Simulation summary

| Formula | Method | Remark | Log10 of the desorption rate constant in s⁻¹ (200 °C) | Log10 of the desorption rate constant in s⁻¹ (300 °C) | Log10 of the desorption rate constant in s⁻¹ (400 °C) |
|---|---|---|---|---|---|
| H2 adsorbed on Mo(321) | detailed balance with unit sticking on r2SCAN+rVV10//rev-vdW-DF2 | the same calculation in rev-vdW-DF2 missed its lab check on binding energies | 8.9 | 9.9 | 10.5 |